{"formula": "GaSe", "sg": "P63mc", "xc": "HSE06", "computed bandgap in the monolayer limit [eV]": 2.98}